First-principles data

Cl/Al(100) at a coverage of 12.6 atoms/nm², recoil ejection of AlCl from the surface, kick along the outward normal to the group fragment of 1 Al and 1 Cl as a whole with ligands that it shared with its neighbours, which has 4 Al-Al and 1 Cl-Al bonds to the surface and whose Al lies 3.74 Å below the highest atom, 1.27 nm² cell at 0 K by r2SCAN molecular dynamics (remark: not checked against measurements) => outward kinetic energy left to the fragment of 1 Al and 1 Cl once it has escaped (estimated after a recoil of 5.922 eV) 0.26 eV, outward kinetic energy left to the fragment of 1 Al and 1 Cl once it has escaped (estimated after a recoil of 6.352 eV) 0.64 eV, outward kinetic energy left to the fragment of 1 Al and 1 Cl once it has escaped (estimated after a recoil of 7.016 eV) 1.23 eV